Simulation summary

- substrate-free Hf0.5Zr0.5O2 film with a thickness of 4 cation layers, cut parallel to the (011) plane of the polar Pca21 crystal, [001] polar axis, Hf and Zr on alternating atomic planes, coverage per 37 Å² of 1 OH⁻ (positive face) and 1 H⁺ (negative face): r2SCAN+rVV10 (remark: not checked against measurements) surface stress f_xx (x along the 5.25 Å cell edge, tensile > 0) -0.77 N/m, surface stress ⊥ 5.25 Å cell edge (+ tensile, − compressive) 3.40 N/m, magnitude of the surface stress f_xy (x along the 5.25 Å cell edge) 0.08 N/m